Calculated properties

| Compound | Space group | System | Method | ⁶⁷Zn electric quadrupole coupling e²qQ/h [MHz] | net spin within the atom's Voronoi cell [electrons] |
|---|---|---|---|---|---|
| monoclinic InGaZnO4 | P2/m | vacancy–Al complex (V_In–Al_Zn), Ga and Zn ordered in rows, charge -1, spin 1/2, on the In site with 6 O at a mean 2.19 Å, about Cs symmetry, nucleus: Zn with 5 O at 1.96 to 2.22 Å, 2.02 Å from the atom with the most spin | DD-PBE0 on HSE06 geometries | -8.24 | 0.006 |
| wurtzite ZnO | P63mc | Zn-site Mn, charge +1, spin 2, about Cs symmetry, nucleus: Zn with 4 O at 1.96 to 2.02 Å, 3.27 Å from the atom with the most spin, mean of 2 alike | DD-PBE0 on HSE06 geometries | 7.91 | 0.003 |